Calculated properties

- monoclinic Sn4Pd2La3 [C2/m, monoclinic]: HSE06 (remark: doubtful: it includes the strain energy of another functional's geometry) formation energy -0.99 eV per atom